TPSS run on Ga2At3 (I41/amd), +1.5% biaxial strain in the (110) plane (remark: doubtful) finished: near-Fermi-level density of states (DOS, window half-width ≈ 0.2 eV) = 0.141 states/eV per atom
HSEsol run on YAgSi (P63mc) finished: near-Fermi-level density of states (DOS, window half-width ≈ 0.2 eV) = 0.107 states/eV per atom
MS0 run on TiRuGa (P6̄2m) finished: near-Fermi-level density of states (DOS, window half-width ≈ 0.2 eV) = 0.289 states/eV per atom
r2SCAN+SOC run on NiCuIn₄ (P4/mmm), 1.5 GPa finished: near-Fermi-level density of states (DOS, window half-width ≈ 0.2 eV) = 0.336 states/eV per atom
r2SCAN+D3(BJ)-ATM run on Zr₄InB₂S (P6̄m2) finished: near-Fermi-level density of states (DOS, window half-width ≈ 0.2 eV) = 0.431 states/eV per atom
DFT (LDA) run on TaW₃CN₃ (P3m1) finished: near-Fermi-level density of states (DOS, window half-width ≈ 0.2 eV) = 0.722 states/eV per atom
DFT-HSE06 run on Mg₂LuZn₄ (I4/mmm) finished: near-Fermi-level density of states (DOS, window half-width ≈ 0.2 eV) = 0.292 states/eV per atom
r2SCAN+rVV10 run on YCo2B2 (I4/mmm) finished: near-Fermi-level density of states (DOS, window half-width ≈ 0.2 eV) = 0.309 states/eV per atom
LDA (VWN) run on Y₃AsTe₂ (P3̄m1), +1.5% biaxial strain in (0001), no Poisson relaxation finished: near-Fermi-level density of states (DOS, window half-width ≈ 0.2 eV) = 0.498 states/eV per atom
rMS-RPBEl run on BaAu₂P₄ (Immm), with the lattice vectors of BaNi₂P₄ finished: near-Fermi-level density of states (DOS, window half-width ≈ 0.2 eV) = 0.291 states/eV per atom
DFT (LDA) run on BaSm2O3 (P-3m1), on the lattice of BaLa2O3 finished: near-Fermi-level density of states (DOS, window half-width ≈ 0.2 eV) = 3.626 states/eV per atom, electron spin polarization in an energy window around EF = 95.71 %, maximum local spin moment = 5.546 μB
DFT-HSE06 run on Ti₂AuZn (I4/mmm) finished: near-Fermi-level density of states (DOS, window half-width ≈ 0.2 eV) = 0.854 states/eV per atom, average electron speed at the Fermi level = 4.370 10⁵ m/s
DFT-PBEsol run on Ag₂PtCuAl₂ (C2) finished: near-Fermi-level density of states (DOS, window half-width ≈ 0.2 eV) = 0.309 states/eV per atom, shear modulus (VRH average) = 41.32 GPa, polycrystalline Young's modulus (Hill) = 112.6 GPa, Poisson's ratio νH in the Hill approximation = 0.363, longitudinal wave speed cL in a polycrystal = 4.444 km s⁻¹, S-wave velocity of the polycrystalline material = 2.063 km s⁻¹
HSE12 run on WTiRh₆ (P6̄m2) finished: near-Fermi-level density of states (DOS, window half-width ≈ 0.2 eV) = 0.458 states/eV per atom
DFT-PBEsol run on A15 trichromium silicide, biaxially strained by -1.2% in the (001) plane finished: near-Fermi-level density of states (DOS, window half-width ≈ 0.2 eV) = 0.649 states/eV per atom, strain-induced change in total energy = 6.007 meV per atom, average of the two in-plane principal stresses (tension taken as positive) = -7.424 GPa
BEEF-vdW run on SrScAu2Ga2 (P-3m1) finished: near-Fermi-level density of states (DOS, window half-width ≈ 0.2 eV) = 0.498 states/eV per atom
WC+SOC run on HfAl₅ (Cmmm), uniaxial [001] strain of +1% finished: near-Fermi-level density of states (DOS, window half-width ≈ 0.2 eV) = 0.537 states/eV per atom
MGGAC run on ordered In₀.₅GaAl₀.₅NSb (Pm) finished: near-Fermi-level density of states (DOS, window half-width ≈ 0.2 eV) = 0.260 states/eV per atom
vdW-DF-C09 run on ordered HgS₀.₂Se₀.₈ (I4/mmm) finished: near-Fermi-level density of states (DOS, window half-width ≈ 0.2 eV) = 0.445 states/eV per atom
HSE03 run on W₄Pd (Fmmm) finished: near-Fermi-level density of states (DOS, window half-width ≈ 0.2 eV) = 0.504 states/eV per atom
rev-vdW-DF2 run on ordered Y₂P₀.₅As₀.₅Bi (P2/m), with the lattice vectors of Sc₄PAsBi₂ finished: near-Fermi-level density of states (DOS, window half-width ≈ 0.2 eV) = 0.221 states/eV per atom
optB88-vdW run on TiNbVBi (I4/mmm), biaxially strained by +0.5% in the (100) plane finished: near-Fermi-level density of states (DOS, window half-width ≈ 0.2 eV) = 0.827 states/eV per atom
rSCAN run on BaAuSi (Pmma), with the lattice vectors of SrAuSi (remark: doubtful) finished: near-Fermi-level density of states (DOS, window half-width ≈ 0.2 eV) = 0.315 states/eV per atom
DFT-r2SCAN run on La₂Ag₃Cu (Cm) finished: near-Fermi-level density of states (DOS, window half-width ≈ 0.2 eV) = 0.742 states/eV per atom, polarization-averaged intraband plasma energy = 3.945 eV, direction-averaged resistivity scaling figure of merit (ρ0λ) = 14.66 10⁻¹⁶ Ω m²